Crystal & Symmetry & System & Functional & Remark & Energy of formation [eV] \\
\hline
ordered Sn₀.₅Ge₀.₅ & R3m, no. 160 & V_Ge× center (site 3 of 7), 42-atom cell, Ge-rich & PET-OMAD-S (machine-learned potential) & - & 1.32 \\
Cd₇ZnSe₅Te₃ & P3m1, no. 156 & V_Te× center (site 3 of 3), 48-atom cell, from the pure elements & r2SCAN+D3(BJ) & doubtful: it includes the strain energy of another functional's geometry & 2.61 \\